Formula; Symmetry; Case; Functional; Remark; me* [m₀]
Ca4K4AsP3; I4mm; -; GGA-PBEsol; -; 0.28
SnGeO3; P21/c; 2D form, 2L; rVV10; -; 0.71
Zn2CdO3; Cmc21; -; GGA-PBEsol; doubtful: the gap is so narrow that the bands may be inverted; 0.06
Ba2Mg4Te5S; C2; -; mBEEF; -; 0.41
PtHf2S3Se3; Cm; 2D form, 1 monolayer; r²SCAN+rVV10; doubtful; 0.99
dibismuth tritelluride (Bi2Te3); R3m; 2D form, 1 monolayer; rVV10; -; 0.08
SnTeS4; Pmn21; 2D form, 1 monolayer; TASK; doubtful; 0.48
AuCsS2; P4/mbm; -; DFT-LDA; -; 0.56
HfTeSe4; C2/m; sheet, 3 layers; r2SCAN meta-GGA; doubtful; 0.15
Zr2Sn2S7Se; Pm; -; r²SCAN+rVV10; doubtful: the gap is so narrow that the bands may be inverted; 0.53
NiGeO3; R-3; -; r2SCAN meta-GGA; -; 1.65
Li8Te3SeO16; P2; -; SOGGA; -; 0.73